* SnGeSeTe (space group Pmm2, #25), biaxial ε_∥ = -0.75%, (001) plane: DFT-LDA volume 26.7 Å³/atom